Computed values

With r²SCAN+rVV10, we obtain for the etch step (*Si)SiH2Cl + HCl(g) → *SiH + SiH2Cl2(g) (HCl breaking the last Si-Si back bond) on (111)-oriented silicon in which every top surface atom carries one H atom (periodic slab with a lateral area of 1.15 nm²) a zero-point contribution to the activation barrier measured from the adsorbed reactant of -0.04 eV, a transition-state ZPVE relative to that of the separated reactants of -0.01 eV, a change in zero-point energy upon adsorption, before reaction of 0.03 eV and a ZPE correction to the reaction energy (separated reactants → separated products) of 0.06 eV. Calculations on the reaction O-H* + Si2Cl6 → O-Si(SiCl3)Cl2* + HCl (first ligand exchange; SiCl3 = trichlorosilyl) on α-cristobalite SiO2(101) with 4.9 single silanols per nm² (1.63 nm² cell) with r²SCAN+rVV10 yield a ZPE contribution to the surface reaction barrier Ea, referenced to the adsorbed reactant of -0.06 eV, a change in the transition-state energy on including ZPE, versus separated reactants of -0.04 eV, a change in zero-point energy on adsorption, before reaction of 0.02 eV and a ZPE correction to the reaction energy, separated reactants → separated products of -0.11 eV.